Calculated properties

At the GGA-PBEsol level, CaSiTeO6 [#188] (remark: without LO-TO splitting) shows a highest zone-center phonon frequency of 801 cm⁻¹. According to GAM, LiRh2In [Fm-3m] has a lowest optical phonon at the zone centre (negative if imaginary) of 152.3 cm⁻¹. At the DFT-LDA level, CaAu2GeS4 [#23] (remark: doubtful: it relaxed to a cell whose proportions differ from the given one's by over 8%; without LO-TO splitting) shows a highest zone-center phonon frequency of 377 cm⁻¹. At the BEEF-vdW level, HfS (hafnium monosulfide) [#109] ((001) biaxial strain, ε = -2%) shows a lowest optical phonon at the zone centre (negative if imaginary) of 124.4 cm⁻¹. According to r2SCAN meta-GGA, CaGe4O9 [C2] has a formation energy of -2.06 eV per atom. At the GGA-PBEsol level, MgZn3Se2Te2 [#156] (at the lattice parameters of CdZn3Se2Te2) shows a calculated band gap of 0.38 eV. According to DFT-LDA, Li3ClIBr [Cc] (remark: doubtful) has a hole mass (harmonic mean over directions) of 1.394 m_e. At the HSE12 level, Co3CuN [Pm-3m] shows a bulk modulus of 194 GPa. At the GGA-PBEsol level, YTiPt [#129] shows a lowest optical phonon at the zone centre (negative if imaginary) of 77.85 cm⁻¹, a resistivity from phonons at 300 K (in the basal plane) of 38.15 μΩ cm, a resistivity from phonons at 300 K (along c) of 54.65 μΩ cm, an electron-phonon coupling constant λ of 0.504 and an electrons' mean free path at 300 K of 3.293 nm. According to GGA-PBEsol, Ta6C5 [#12] (+2% equibiaxial strain in (001), other strain components zero) has a density of states within about 0.4 eV of the Fermi level of 0.329 states/eV per atom, an energy relative to the unstrained cell of 18.77 meV/atom and a mean in-plane stress, positive in tension of 12.13 GPa. According to revTPSS, ZnCd3Te4 [#160] has a mean electron effective mass of 0.08 electron masses. At the GGA-PBEsol level, Ga7P2As4Sb [R3m] shows an elastic constant C44 of 37.34 GPa, a Poisson's ratio (Hill average) of 0.252, a Vickers hardness (empirical estimate) of 6.189 GPa, a longitudinal speed of sound in a polycrystal of 4.934 km/s, a transverse speed of sound in a polycrystal of 2.842 km/s and an elastic Debye temperature of 331.8 K. According to SevenNet-l3i5 (machine-learned potential), YAg2Zn2 [#139] has an elastic constant C11 of 79.30 GPa, an elastic constant C12 of 87.01 GPa, an elastic constant C13 of 65.58 GPa, an elastic constant C33 of 111.6 GPa and an elastic constant C44 of 25.81 GPa. According to evGW@r2SCAN, Ga2AlBN4 [#111] has a calculated smallest direct gap of 4.828 eV. At the r2SCAN meta-GGA level, RhSbS [#198] shows a lowest optical phonon at the zone centre (negative if imaginary) of 112.3 cm⁻¹, a mean lattice thermal conductivity at 300 K of 19.59 W/(m K) and a mean lattice thermal conductivity at 300 K with a single isotope of each element of 19.81 W/(m K). At the HSE06 hybrid DFT level, Al2TeSe4 [#87] shows a calculated band gap of 2.23 eV. According to HSE06 hybrid DFT, Mg2Hg2Te3Se [Cm] has a volume of 32.6 Å³ per atom. At the TPSS level, Ru2GeSb [#26] shows a calculated band gap of 0.00 eV. At the HSE06+D3 level, tetragonal CHN [#107] (3 GPa) shows a volume of 10.8 Å³ per atom. At the PBEsol+D3(BJ)-ATM level, MgScNO [#123] shows a volume of 10.3 Å³ per atom. According to mTASK, Sn2As2Te5 [P-3m1] (+1% biaxial strain in the (0001) plane) has a calculated band gap of 0.25 eV. According to PBE0, InGa3SbAs3 [Pm] (remark: doubtful: it includes the strain energy of another functional's geometry) has an energy of mixing from InGa3Sb4 and InGa3As4 in the Pm structure of 4.326 meV/atom. According to r2SCAN+D3(BJ), K2SrSnS4 [#121] ((001) biaxial strain, ε = -3%) has an energy relative to the unstrained cell of 9.322 meV/atom and a mean in-plane stress, positive in tension of -2.027 GPa. According to HSE06 hybrid DFT, Sr2CdO2ClBr [#107] has a mean electron effective mass of 0.31 electron masses.